At the HSE06 on r2SCAN geometries level, an O atom (bonded to 3 In and 1 Zn; 3.04 Å from the defect) at an O vacancy holding two H (charge 0; as two H on metals; the missing O was bonded to 2 In, 1 Ga and 1 Zn; nearest metals Ga at 1.8 Å, In at 2.2 Å, In at 2.3 Å, Zn at 2.3 Å and In at 3.6 Å) in amorphous phase of InGaZnO4 (270 K/ps quench) (remark: such values missed their lab check; a learned potential made the glass) shows a ¹⁷O quadrupolar coupling constant C_Q of 3.71 MHz.
According to HSE06 on r2SCAN geometries, an O atom (bonded to 1 Ga and 3 Zn; 3.10 Å from the defect) at an O vacancy holding one H (charge +1; as H on metal; the missing O was bonded to 1 In, 1 Ga and 2 Zn; nearest metals Ga at 1.7 Å, In at 2.2 Å, Zn at 2.9 Å, Zn at 3.0 Å and Zn at 3.0 Å) in amorphous oxide with a metal composition of In:Ga:Zn = 3:1:2 (remark: such values missed their lab check; a learned potential made the glass; includes a lasting rearrangement of the glass) has a ¹⁷O quadrupolar coupling constant C_Q of -3.34 MHz.
According to LAK on r2SCAN geometries, an O atom (bonded to 1 In, 1 Ga and 2 Zn; 3.51 Å from the defect) at interstitial H (charge -1; as a hydroxyl; nearest metals Zn at 2.4 Å, Zn at 2.5 Å, Zn at 2.6 Å, In at 2.8 Å and Zn at 3.1 Å) in amorphous oxide with a metal composition of In:Ga:Zn = 1:1:2 (remark: such values missed their lab check; a learned potential made the glass; it may ionize in a larger cell; metals trap two of the electrons, and in HSE06 such forms are almost never as stable as charge +1) has a ¹⁷O quadrupolar coupling constant C_Q of 2.63 MHz.
At the r2SCAN level, an O atom (bonded to 2 In and 2 Zn; 2.78 Å from the defect) at interstitial H (charge +1; as a hydroxyl; nearest metals Zn at 2.3 Å, Zn at 2.5 Å, In at 2.7 Å, Zn at 2.7 Å and In at 2.9 Å) in In-Zn-O in the amorphous phase (In:Zn at. ratio 1:1) (remark: such values missed their lab check; a learned potential made the glass; includes a lasting rearrangement of the glass) shows a ¹⁷O quadrupolar coupling constant C_Q of -1.57 MHz and an EFG tensor asymmetry of 0.76.
At the r2SCAN level, an O atom (bonded to 4 In; 3.78 Å from the defect) at interstitial H (charge -1; as H on metal; nearest metals In at 1.8 Å, Zn at 1.9 Å, Ga at 2.7 Å, In at 2.9 Å and In at 3.3 Å) in amorphous In-Ga-Zn oxide (In:Ga:Zn = 3:1:1) (remark: such values missed their lab check; a learned potential made the glass; usually not the lowest form at this charge) shows a ¹⁷O quadrupolar coupling constant C_Q of -1.69 MHz and an EFG tensor asymmetry of 0.84.
At the r2SCAN level, an O atom (bonded to 3 Ga; 3.39 Å from the defect) at an O vacancy (charge 0; the missing O was bonded to 3 Ga; nearest metals Ga at 1.2 Å, Ga at 1.9 Å, Ga at 2.5 Å, Ga at 3.3 Å and Ga at 3.4 Å) in a-Ga2O3 (remark: such values missed their lab check; a learned potential made the glass; includes a lasting rearrangement of the glass) shows a ¹⁷O quadrupolar coupling constant C_Q of -5.79 MHz and an EFG tensor asymmetry of 0.53.
According to LAK on r2SCAN geometries, an O atom (bonded to 1 In and 3 Ga; to 1 In and 2 Ga without the defect; 3.99 Å from the defect) at an O vacancy (charge +2; the missing O was bonded to 3 Ga; nearest metals Ga at 2.5 Å, Ga at 2.7 Å, Ga at 3.3 Å, Zn at 3.3 Å and Zn at 3.4 Å) in amorphous oxide with a metal composition of In:Ga:Zn = 1:2:1 (remark: such values missed their lab check; a learned potential made the glass; includes a lasting rearrangement of the glass) has a ¹⁷O quadrupolar coupling constant C_Q of -3.22 MHz.
At the r2SCAN with semicore states level, an O atom (bonded to 2 In, 1 Ga and 1 Zn at 1.80 to 2.53 Å) in amorphous oxide with a metal composition of In:Ga:Zn = 2:1:1 (defect-free, quenched sample 4) (remark: such values missed their lab check; a learned potential made the glass) shows a ¹⁷O quadrupolar coupling constant C_Q of 4.24 MHz.